Simulation summary

Task: estimate the r²SCAN result for monoclinic Na₂AcNpO₆ in P2₁/c.
Answer: calculated band gap 1.4 eV

Q: What does r²SCAN give for YNi4Ga in P-6m2?
A: The interband ε2 (3 eV) is 10 and the interband ε2 (5 eV) is 6.7.

Q: What does r²SCAN give for orthorhombic Ba₃RhAu₂ in Pnma?
A: The mean Bader basin volume (Ba) is 30.4 Å³, the mean Bader basin volume (Rh) is 27.2 Å³ and the mean Bader basin volume (Au) is 38.1 Å³.

Task: estimate the r²SCAN result for tetragonal ScMnSb₂ in P4/nmm.
Answer: states at the Fermi level per eV per atom of its element (Sc 3d) 0.24, states at the Fermi level per eV per atom of its element (Mn 3d) 0.35, states at the Fermi level per eV per atom of its element (Sb 5s) 0.022 and states at the Fermi level per eV per atom of its element (Sb 5p) 0.14